First-principles data

Compound  Symmetry  Case  Functional  Remark  Result
TaNbO5  Pm  -2% uniaxial strain along [001]  MACE-MPA-0 (machine-learned potential)  doubtful  strain energy per atom 2.629 meV atom⁻¹; uniaxial normal stress (compression negative) -2.628 GPa
Li2AuGa  F-43m  at 5 GPa  r2SCAN meta-GGA  -  lowest q = 0 optical phonon frequency ν<sub>opt</sub> (minus sign if imaginary) 150.6 cm^-1
SiGe  P6<sub>3</sub>/mmc  -  DFT (PBEsol)  -  avg. Fermi velocity v<sub>F</sub> 11.63 10⁵ m/s
ZnAgLa<sub>2</sub>Sb<sub>4</sub>  P-4m2  -  LAK  -  density of states N(E) averaged over approximately E<sub>F</sub> ± 0.2 eV 0.180 states/eV per atom